First-principles data

Formula & Symmetry & Method & Remark & Energy of mixing from SrO and SrS in the Fm-3m structure [meV/atom] \\
\hline
Sr$_4$S$_3$O & #221 & PET-OMAD-S (machine-learned potential) & doubtful: the cell and its end members may not have kept one structure & 156.3 \\
Sr$_2$SO & #123 & LAK & doubtful: it includes the strain energy of another functional's geometry & 251.4 \\
Sr$_4$SO$_3$ & #221 & PET-OMAD-S+D3(BJ) (machine-learned potential) & doubtful: the cell and its end members may not have kept one structure & 223.6 \\